First-principles data

## ordered Ta0.5Nb0.5WS2Se2 [P-6m2, hexagonal]
optB88-vdW results
electronic DOS in a window of about ±0.4 eV centered on the Fermi energy: 0.408 states/eV per atom

## fcc Co
SevenNet-l3i5 (machine-learned potential) results
bulk modulus K: 100 GPa
experiment: bulk modulus 187 GPa (fcc)

## LiTl2InF6 [Fm-3m], -1% uniaxial strain along [001]
PBE0@PBE results
theoretical min. direct gap: 5.978 eV

## WVC2 [P3m1, trigonal]
PET-OMat-S (machine-learned potential) results
C44: 38.40 GPa

## InGa2AlO6 [R3], +2% uniaxial strain along [0001]
DFT-PBE results
volume per atom: 10.5 A^3/atom

## GeSiN2O [Cc, monoclinic]
DFT-PBE results
average electron effective mass: 0.43 m_e

## MnNiP [P-62m]
DFT-r2SCAN results
net spin moment: 1.05 Bohr magnetons per atom

## Zn2HfSnN4 [Pc, monoclinic], at a pressure of 8 GPa
DFT-PBE results
theoretical VBM–CBM gap: 1.35 eV